First-principles data

Formula	Symmetry	System	Theory	Remark	Result	observed
Ta2O5	Cmmm	Hf substituting for Ta, 1 in 8	PBE	doubtful: it includes the strain energy of another functional's geometry	substitutional energy 0.4 eV	-
orthorhombic Mg2ZnO3	Immm	-	PBE	-	ΔHf -2.2 eV per atom	-
orthorhombic Ti3Al5	Pmmm	-	PBE	-	density of states N(E) averaged over approximately EF ± 0.4 eV 0.588 states/eV per atom	-
M'-YTaO4	P2/c	(010) surface, 5.4 Å film	vdW-DF2	doubtful: it includes the strain energy of another functional's geometry	surface formation energy 0.7 J/m2	-
monoclinic Pt4S3Se3Te2	Pm	neutral vacancy on the Se sublattice (site 2 of 3), 24-atom host supercell, chemical potentials taken from the elemental phases	r2SCAN+rVV10	doubtful: it includes the strain energy of another functional's geometry	defect formation enthalpy ΔHf 1.9 eV	-
Sr2RuNbO6	I4/m	neutral Sr vacancy, 30-atom cell	MS2	-	density of states N(E) averaged over approximately EF ± 0.4 eV 0.229 states/eV per atom; spin polarization near the Fermi level -81.57 %; net spin magnetisation per cell 4.993 μ_B; highest spin magnetic moment among all atomic sites 1.238 μ_B	-
alpha-lithium metaaluminate	R-3m	(11-20)-oriented surface, slab thickness = 9.8 Å	rSCAN	-	theoretical bandgap 4.1 eV	-
bcc Fe	Im-3m	(001) surface, 9.9 Å film	LDA	doubtful: it includes the strain energy of another functional's geometry	surface formation energy 3.6 J/m2	Fe (bcc, Im-3m): mean surface energy 2.1 J/m²
Cd2SiGeAs4	I-4	-	LDA	-	average volume per atom 24 Å3/atom	-
hexagonal NbSeTe	P-6m2	neutral vacancy on the Nb sublattice (next to 6 Te), 24-atom host supercell, chemical potentials taken from the elemental phases	MACE-MPA-0 (machine-learned potential)	doubtful: it includes the strain energy of another functional's geometry	defect formation enthalpy ΔHf 2.3 eV	-
hexagonal NbMoS4	P-6m2	-	WC	doubtful: the average over energy may be far from the value at the Fermi level itself, and can even change the other way	density of states N(E) averaged over approximately EF ± 0.4 eV 0.369 states/eV per atom	-
TaTi3N4	P-3m1	neutral Ta-on-Ti antisite (site 1 of 2), 32-atom cell, from the pure elements	PBE	-	defect formation enthalpy ΔHf 0.7 eV	-